crystal; space group; system; method; remark; result
Ge2SiC; R3m, #160; neutral silicon on the carbon site, 28-atom cell; optB88-vdW; -; near-Fermi-level density of states (DOS, window half-width ≈ 0.4 eV) 0.090 states/eV per atom
La2YSn; P4/mmm; -; r2SCAN+SOC; -; near-Fermi-level density of states (DOS, window half-width ≈ 0.4 eV) 1.169 states/eV per atom
LaRu2Ga2B; P4/mmm, #123; -; hybrid DFT (HSE06); -; near-Fermi-level density of states (DOS, window half-width ≈ 0.4 eV) 0.245 states/eV per atom
orthorhombic RuB2; -; gallium replacing boron, 1 in 16; DFT (PBEsol); -; near-Fermi-level density of states (DOS, window half-width ≈ 0.4 eV) 0.270 states/eV per atom
Fe3W; Pm-3m, #221; -; WC; -; "near-Fermi-level density of states (DOS, window half-width ≈ 0.4 eV) 1.080 states/eV per atom; DOS spin polarization near E_F -31.72 %; largest atomic spin magnetic moment 0.651 μB"
Y4PdAg2Ga; R-3m, #166; indium replacing gallium, 1 in 4; DFT (r2SCAN); -; near-Fermi-level density of states (DOS, window half-width ≈ 0.4 eV) 0.610 states/eV per atom
TaSn3S7Se; P3m1, #156; neutral selenium on the tin site (site 3 of 3), 36-atom cell; r2SCAN+D3(BJ); -; near-Fermi-level density of states (DOS, window half-width ≈ 0.4 eV) 0.189 states/eV per atom
PdAl2; Fm-3m, #225; tin replacing palladium, 1 in 16; DFT (PBEsol); doubtful; near-Fermi-level density of states (DOS, window half-width ≈ 0.4 eV) 0.343 states/eV per atom
W2MoVO8; Cmmm, #65; -; DFT (r2SCAN); doubtful; "near-Fermi-level density of states (DOS, window half-width ≈ 0.4 eV) 0.254 states/eV per atom; DOS spin polarization near E_F 56.77 %"
L12 TaCo3; -; -; r2SCAN+rVV10; -; near-Fermi-level density of states (DOS, window half-width ≈ 0.4 eV) 0.818 states/eV per atom
Cu4Cd2Si2Te7Se; P1; -; DFT (r2SCAN); -; "near-Fermi-level density of states (DOS, window half-width ≈ 0.4 eV) 0.230 states/eV per atom; Cu2CdSiTe4–Cu2CdSiSe4 mixing energy (Aem2 endmembers as reference) 6.404 meV/atom"
SrScPd2Al; I-4m2; Pb substituting for Al, 1 in 5; DFT (LDA); -; near-Fermi-level density of states (DOS, window half-width ≈ 0.4 eV) 0.732 states/eV per atom
ScZr3O; Pm-3m; -; MS-PBEl; -; near-Fermi-level density of states (DOS, window half-width ≈ 0.4 eV) 0.951 states/eV per atom
Hf3Ta2NbC6; P-1; neutral O interstitial, 24-atom cell; DFT (r2SCAN); -; near-Fermi-level density of states (DOS, window half-width ≈ 0.4 eV) 0.246 states/eV per atom
Nb2O2F3; C2/c, #15; -; hybrid DFT (HSE06); -; near-Fermi-level density of states (DOS, window half-width ≈ 0.4 eV) 0.349 states/eV per atom
Mg2Pt4AlSi3; P-4m2, #115; neutral platinum on the magnesium site, 40-atom cell; hybrid DFT (HSE06); -; near-Fermi-level density of states (DOS, window half-width ≈ 0.4 eV) 0.311 states/eV per atom
Ru2BiO6; P-31m, #162; neutral bismuth interstitial, 27-atom cell; TPSS; -; near-Fermi-level density of states (DOS, window half-width ≈ 0.4 eV) 0.639 states/eV per atom
ZrMoN2; R-3, #148; neutral vacant molybdenum site (site 1 of 2), 48-atom cell; hybrid DFT (HSE06); -; near-Fermi-level density of states (DOS, window half-width ≈ 0.4 eV) 0.233 states/eV per atom
2H-AgNiO2; P6_3/mmc, #194; neutral interstitial fluorine, 32-atom cell; DFT (r2SCAN); doubtful: the cells may differ in a second way, such as a distortion that only some of them made, so their differences needn't come from the stated change; "near-Fermi-level density of states (DOS, window half-width ≈ 0.4 eV) 0.263 states/eV per atom; DOS spin polarization near E_F 95.19 %; largest atomic spin magnetic moment 1.386 μB"
Ca2Au3Zn6; P31m, #157; neutral vacant zinc site (7-fold site), 33-atom cell; hybrid DFT (HSE06); -; near-Fermi-level density of states (DOS, window half-width ≈ 0.4 eV) 0.357 states/eV per atom
CaMg2Rh; Pnma; In substituting for Mg, 1 in 16; hybrid DFT (HSE06); -; near-Fermi-level density of states (DOS, window half-width ≈ 0.4 eV) 0.406 states/eV per atom
Ti2CrCo; Fm-3m; -; DFT (r2SCAN); doubtful; "near-Fermi-level density of states (DOS, window half-width ≈ 0.4 eV) 0.977 states/eV per atom; DOS spin polarization near E_F -34.72 %; largest atomic spin magnetic moment 2.272 μB"
Zr5TiN6; P-3m1; neutral O interstitial, 36-atom cell; HISS; -; near-Fermi-level density of states (DOS, window half-width ≈ 0.4 eV) 0.257 states/eV per atom
Co2ZrSi2; I4/mmm, #139; magnesium replacing cobalt, 1 in 10; DFT (PBEsol); -; near-Fermi-level density of states (DOS, window half-width ≈ 0.4 eV) 0.585 states/eV per atom
Rh3Sn4; P-1, #2; -; DFT (LDA); -; near-Fermi-level density of states (DOS, window half-width ≈ 0.4 eV) 0.534 states/eV per atom
HfZr3GaSi; C2, #5; -; DFT (PBEsol); -; "near-Fermi-level density of states (DOS, window half-width ≈ 0.4 eV) 0.812 states/eV per atom; polycrystalline shear modulus in the Voigt-Reuss-Hill approximation 79.61 GPa; polycrystalline Young's modulus (Hill) 197.6 GPa; Γ-point frequency of the computational cell's topmost phonon branch 318.9 cm⁻¹; Zr4GaSi–Hf4GaSi mixing energy (I422 endmembers as reference) 1.622 meV/atom; polycrystalline Poisson's ratio ν (Hill average) 0.241"
Ta6Re6S23Cl; P1, #1; -; rMS-RPBEl; -; near-Fermi-level density of states (DOS, window half-width ≈ 0.4 eV) 0.260 states/eV per atom
Mg6In2Ga; P-62m; -; vdW-DF-cx; doubtful; near-Fermi-level density of states (DOS, window half-width ≈ 0.4 eV) 0.312 states/eV per atom
MgPt2Ni; P4/mmm, #123; neutral nickel on the magnesium site, 32-atom cell; DFT (PBEsol); -; "near-Fermi-level density of states (DOS, window half-width ≈ 0.4 eV) 0.987 states/eV per atom; DOS spin polarization near E_F -18.76 %; net μ_spin per cell 7.481 μB; largest atomic spin magnetic moment 0.634 μB"
La2IrPd; Fm-3m, #225; iron replacing iridium, 1 in 8; r2SCAN+rVV10; doubtful: the run may have ended in a false, metastable or unconverged electronic or spin state; "near-Fermi-level density of states (DOS, window half-width ≈ 0.4 eV) 0.636 states/eV per atom; DOS spin polarization near E_F -15.44 %; net μ_spin per cell 1.174 μB; largest atomic spin magnetic moment 2.488 μB"
YNi2SiP; I4mm, #107; -; DFT (PBEsol); -; near-Fermi-level density of states (DOS, window half-width ≈ 0.4 eV) 0.481 states/eV per atom
Ta7Nb5; Cmmm, #65; vanadium replacing niobium (site 3 of 3), 1 in 10; DFT (PBEsol); -; near-Fermi-level density of states (DOS, window half-width ≈ 0.4 eV) 1.362 states/eV per atom